{"compound": "GeSiC", "space_group": "P1", "system": "Sb substituting for Ge (site 3 of 4), 1 in 8", "method": "r2SCAN meta-GGA", "remark": "doubtful", "substitution energy [eV]": 1.24}
{"compound": "barium palladium phosphide (BaPd₂P₄)", "space_group": "I4/mmm", "system": "S on the P site, 1 in 16", "method": "WC", "substitution energy [eV]": 0.38}
{"compound": "zirconium titanium nitride (ZrTi₂N₃)", "space_group": "P3̄m1", "system": "P on the N site (site 2 of 4), 1 in 24", "method": "MACE-MPA-0 (machine-learned potential)", "substitution energy [eV]": 2.28}
{"compound": "Ti₂NbSiC₄", "space_group": "P3m1", "system": "B on the C site (next to 3 Si and 1 Ti), 1 in 16", "method": "HSE06 hybrid DFT", "remark": "doubtful: it includes the strain energy of another functional's geometry", "substitution energy [eV]": 0.90}
{"compound": "BaMnCO3F2", "space_group": "P63/m", "system": "Cl substituting for O, 1 in 18", "method": "r2SCAN meta-GGA", "substitution energy [eV]": 4.91}
{"compound": "hafnium cobalt boride (Hf₂Co₅B₄)", "space_group": "Fmmm", "system": "Ru on the Co site (site 1 of 3), 1 in 15", "method": "r2SCAN meta-GGA", "substitution energy [eV]": 0.44}
{"compound": "InGaAl3N5", "space_group": "Cm", "system": "O substituting for N (next to 2 Al, 1 Ga and 1 In), 1 in 15", "method": "r2SCAN+rVV10", "substitution energy [eV]": -1.00}
{"compound": "Hf2Ge", "space_group": "I4/mcm", "system": "Cd substituting for Ge, 1 in 8", "method": "PET-OMat-S (machine-learned potential)", "substitution energy [eV]": 2.51}
{"compound": "Ag₃AsO₄", "space_group": "P4̄3n", "system": "W on the As site, 1 in 4", "method": "DFT-LDA", "remark": "doubtful: it includes the strain energy of another functional's geometry", "substitution energy [eV]": -2.80}
{"compound": "Ti₃C₂Si MAX phase", "system": "Mg on the Si site, 1 in 8", "method": "PET-OMat-S (machine-learned potential)", "substitution energy [eV]": 1.56}
{"compound": "SrPdSb", "space_group": "I41md", "system": "Na substituting for Sr, 1 in 10", "method": "DFT (PBEsol)", "substitution energy [eV]": 1.93}
{"compound": "alpha-PbO2-type SnO₂", "system": "Cd on the Sn site, 1 in 8", "method": "DFT (PBEsol)", "substitution energy [eV]": 5.57}